Simulation summary

formula, symmetry, theory, result
monoclinic CaFeO₅Sb, C2/c, r2SCAN+U, mean spins with what they induce (Fe) 5 μB
monoclinic C₁₂H₁₅N₃O₇S, P2₁, r2SCAN+rVV10, nearest neighbours (O–S) 1.46 Å